| crystal | space group | system | method | remark | result | observed |
|---|---|---|---|---|---|---|
| wurtzite GaAs | #186 | - | MACE-MPA-0 (machine-learned potential) | - | VRH shear modulus G 31.76 GPa; Hill-averaged Young's modulus 82.08 GPa; relative energy vs. the sphalerite-type polymorph -0.04 meV/atom | GaAs (F-43m): shear modulus = 46.6 GPa, Young's modulus = 119 GPa (single crystal) |
| In4Ga2NAs5 | #5 | - | PBE+D3(BJ) | - | enthalpy of formation -0.11 eV/atom | - |
| Y2Sc3Al2N7 | #160 | under biaxial strain of +0.5% in the (0001) plane | PET-MAD-S 1.6+D3(BJ) (machine-learned potential) | - | strain energy 0.850 meV/atom; avg. in-plane stress (+ = tension) 2.363 GPa | - |
| orthorhombic tridymite (SiO2) | #20 | under biaxial strain of +1% in the (100) plane | PBE | - | d_max from Si to its first coordination shell 1.627 Å | - |
| Ba2SnTiO6 | P4mm | started as P4mm | PBEsol | - | calculated direct gap E_g,dir 2.591 eV | - |
| beta-Ag2Te | #14 | under biaxial strain of +4.5% in the (001) plane, other dimensions fixed | PBE | - | mean nearest-neighbour (NN) spacing 2.862 Å; d_min(Ag–first shell) 2.852 Å; d_max from Ag to its first coordination shell 3.523 Å | - |
| NiAl4 | C2/m | at 10 GPa | rSCAN | - | average DOS within approximately ±0.2 eV of the Fermi level 0.323 states/eV per atom | - |
| InLiO | P4/mmm | - | PBE | - | average DOS within approximately ±0.2 eV of the Fermi level 0.160 states/eV per atom; mean Fermi speed 7.528 10⁵ m/s | - |
| CaZn2S2Te | #44 | - | MACE-MPA-0 (machine-learned potential) | without LO-TO splitting | highest-frequency Γ mode without LO–TO splitting 280 1/cm | - |
| Zn4Ta2O9 | #165 | under biaxial strain of +2% in the (10-10) plane | LDA | - | avg. in-plane stress (+ = tension) 5.073 GPa | - |
| ScGaB2N4 | #111 | ε_[110] = +0.8%, uniaxial | GW (G0W0@PBE) | - | calculated direct gap E_g,dir 3.746 eV | - |
| MoCrAl | I4mm | - | PBEsol | - | average DOS within approximately ±0.2 eV of the Fermi level 0.891 states/eV per atom; mean Fermi speed 2.762 10⁵ m/s | - |
| ordered Sn1.5Ge1.5As4 | #166 | at 2 GPa | PBE | - | average volume per atom 24.6 Å3/atom | - |
| V2WHf2C5 | #166 | - | r2SCAN+rVV10 | - | average DOS within approximately ±0.2 eV of the Fermi level 0.301 states/eV per atom | - |
| VS2 | - | sheet, on the lattice of VSe2 | PBE | - | mean nearest-neighbour (NN) spacing 2.387 Å; out-of-plane distance between the outermost atoms 2.801 Å; avg. NN distance at the S site (3 neighbors) 2.387 Å | - |
| MnFePdNi5 | #123 | under biaxial strain of -2.25% in the (001) plane, other dimensions fixed | PBEsol | - | average DOS within approximately ±0.2 eV of the Fermi level 0.798 states/eV per atom; spin polarization ratio near the Fermi energy -27.92 %; largest local spin magnetic moment μ_spin 3.122 μ_B; strain energy 17.34 meV/atom; avg. in-plane stress (+ = tension) -11.42 GPa | - |